Crystal & Space group & Functional & Result \\
\hline
Hf$_6$GeSb$_2$ & P$\bar{6}$2m & r²SCAN & occupation n_5d per Hf atom 3.2; occupied Hf 5d band center relative to the Fermi level -2.35 eV; occupation n_4s per Ge atom 1.2; occupied Ge 4s band center relative to the Fermi level -9.94 eV; occupation n_4p per Ge atom 3.0; occupied Ge 4p band center relative to the Fermi level -3.82 eV \\
BaNb$_2$Xe$_5$F$_{22}$ & Fmmm & r²SCAN & occupation n_5p per Ba atom 6.0; band center ε_5p − E$_{VBM}$ of occupied Ba states -9.42 eV; occupation n_4d per Nb atom 2.2; band center ε_4d − E$_{VBM}$ of occupied Nb states -4.26 eV; occupation n_5p per Xe atom 4.6; band center ε_5p − E$_{VBM}$ of occupied Xe states -2.28 eV \\
V$_8$Ga$_2$C$_3$N$_3$ & P$\bar{3}$m1 & r²SCAN & occupation n_3d per V atom 3.7; occupied V 3d band center relative to the Fermi level -3.00 eV; occupation n_4s per Ga atom 1.2; occupied Ga 4s band center relative to the Fermi level -6.72 eV; occupation n_4p per Ga atom 2.3; occupied Ga 4p band center relative to the Fermi level -3.58 eV \\
Ba2GdInSe5 & Cmc21 & r²SCAN+rVV10 & occupation n_5p per Ba atom 6.0; band center ε_5p − E$_{VBM}$ of occupied Ba states -12.15 eV; occupation n_5d per Gd atom 1.8; occupation n_4f per Gd atom 7.1; band center ε_4f − E$_{VBM}$ of occupied Gd states -4.37 eV; occupation n_5s per In atom 1.0 \\
Mn$_2$WSi & P4/mmm & r²SCAN & occupation n_3d per Mn atom 6.1; occupied Mn 3d band center relative to the Fermi level -2.17 eV; occupation n_5d per W atom 4.9; occupied W 5d band center relative to the Fermi level -3.80 eV; occupation n_3p per Si atom 2.9; occupied Si 3p band center relative to the Fermi level -4.95 eV \\
Ca$_3$Ag$_4$Zn$_2$ & C2/m & r²SCAN & occupation n_4d per Ag atom 9.9; occupied Ag 4d band center relative to the Fermi level -5.11 eV; occupation n_3d per Zn atom 10; occupied Zn 3d band center relative to the Fermi level -7.48 eV \\
Ba$_3$YSe$_4$ & Cmmm & r²SCAN+rVV10 & occupation n_5p per Ba atom 6.0; occupied Ba 5p band center relative to the Fermi level -14.39 eV; occupation n_4d per Y atom 1.9; occupation n_4p per Se atom 5.2; occupied Se 4p band center relative to the Fermi level -3.88 eV \\
Au5Zn & C2/m & r²SCAN & occupation n_5d per Au atom 9.8; occupied Au 5d band center relative to the Fermi level -4.54 eV; occupation n_3d per Zn atom 10; occupied Zn 3d band center relative to the Fermi level -7.76 eV \\